{"formula": "Sr3Ga4(100) surface", "sg": "Immm", "case": "slab thickness = 10.7 Å", "xc": "SOGGA", "remark": "doubtful: it includes the strain energy of another functional's geometry", "specific surface energy [J m-2]": 0.9}
{"formula": "Ti5Pd", "sg": "P4/mmm", "case": "(110) surface, 6.1 Å film", "xc": "PET-OMat-S (machine-learned potential)", "specific surface energy [J m-2]": 1.6}
{"formula": "HfTi2C2N(11-20) surface", "sg": "P3m1", "case": "slab thickness = 6.2 Å", "xc": "HSE06", "remark": "doubtful: it includes the strain energy of another functional's geometry", "specific surface energy [J m-2]": 3.5}
{"formula": "Ta4FeRh", "sg": "P4/mcc", "case": "(101) surface, 3.9 Å film", "xc": "r2SCAN", "specific surface energy [J m-2]": 2.7}
{"formula": "Ca3MnGa3Ge2", "sg": "P-62m", "case": "(10-10) surface, 18.1 Å film", "xc": "MACE-MPA-0 (machine-learned potential)", "specific surface energy [J m-2]": 0.8}
{"formula": "HoH2O2Cl(010) surface", "sg": "P21/m", "case": "slab thickness = 3.6 Å", "xc": "SevenNet-l3i5 (machine-learned potential)", "specific surface energy [J m-2]": 0.3}
{"formula": "FrGaP(100) surface", "sg": "Immm", "case": "slab thickness = 7.7 Å", "xc": "r2SCAN", "specific surface energy [J m-2]": 0.7}
{"formula": "AlTiTaO6", "sg": "P42nm", "case": "(100) surface, 6.9 Å film", "xc": "r2SCAN", "specific surface energy [J m-2]": 1.3}
{"formula": "La2Pd6Sn(10-11) surface", "sg": "P-3m1", "case": "slab thickness = 15.4 Å", "xc": "r²SCAN+D3(BJ)-ATM", "specific surface energy [J m-2]": 1.4}
{"formula": "V2IrTe6(100) surface", "sg": "C2/m", "case": "slab thickness = 9.6 Å", "xc": "PBEsol", "specific surface energy [J m-2]": 0.7}
{"formula": "MoPt2(110) surface", "sg": "Immm", "case": "slab thickness = 9.0 Å", "xc": "r²SCAN+SOC", "remark": "doubtful: it includes the strain energy of another functional's geometry", "specific surface energy [J m-2]": 2.1}
{"formula": "LaScNi2Si2(11-20) surface", "sg": "P-3m1", "case": "slab thickness = 4.1 Å", "xc": "r2SCAN", "specific surface energy [J m-2]": 1.5}
{"formula": "Y5Sn3(101) surface", "sg": "I4/mcm", "case": "slab thickness = 13.5 Å", "xc": "PET-MAD-S 1.6 (machine-learned potential)", "specific surface energy [J m-2]": 1.0}
{"formula": "Rh2ZnSn4(10-11) surface", "sg": "R-3m", "case": "slab thickness = 11.1 Å", "xc": "r²SCAN-L", "remark": "doubtful: it includes the strain energy of another functional's geometry", "specific surface energy [J m-2]": 0.8}
{"formula": "ordered Hf0.5Ti0.5Ni(010) surface", "sg": "P21/m", "case": "slab thickness = 4.0 Å", "xc": "MS1", "remark": "doubtful: it includes the strain energy of another functional's geometry", "specific surface energy [J m-2]": 2.2}
{"formula": "ordered Hf0.5Zr0.5NbN2(11-20) surface", "sg": "P3m1", "case": "slab thickness = 6.1 Å", "xc": "HSE06", "remark": "doubtful: it includes the strain energy of another functional's geometry", "specific surface energy [J m-2]": 2.5}
{"formula": "BaZnSn(11-20) surface", "sg": "P63/mmc", "case": "slab thickness = 7.0 Å", "xc": "r²SCAN+SOC", "remark": "doubtful: it includes the strain energy of another functional's geometry", "specific surface energy [J m-2]": 0.8}
{"formula": "Hg2ZnTe3(100) surface", "sg": "I-4m2", "case": "slab thickness = 6.7 Å", "xc": "HSE06", "specific surface energy [J m-2]": 0.2}
{"formula": "Mn3FeNi2(110) surface", "sg": "P4/mmm", "case": "slab thickness = 6.0 Å", "xc": "MEAM (force field)", "specific surface energy [J m-2]": 1.6}
{"formula": "YPdAs2(100) surface", "sg": "P4/nmm", "case": "slab thickness = 12.0 Å", "xc": "BLYP", "remark": "doubtful: it includes the strain energy of another functional's geometry", "specific surface energy [J m-2]": 0.7}
{"formula": "Mn(0001) surface", "sg": "P63/mmc", "case": "slab thickness = 4.0 Å", "xc": "LDA", "specific surface energy [J m-2]": 3.1}
{"formula": "In2GaTe2Se", "sg": "I4mm", "case": "(100) surface, 6.3 Å film", "xc": "SevenNet-0 (machine-learned potential)", "specific surface energy [J m-2]": 0.2}
{"formula": "ordered Mg0.5Zn0.5O(100) surface", "sg": "P-4m2", "case": "slab thickness = 8.1 Å", "xc": "HISS", "remark": "doubtful: it includes the strain energy of another functional's geometry", "specific surface energy [J m-2]": 1.3}
{"formula": "CrIr5(10-10) surface", "sg": "P-62m", "case": "slab thickness = 12.2 Å", "xc": "PBEsol", "specific surface energy [J m-2]": 3.7}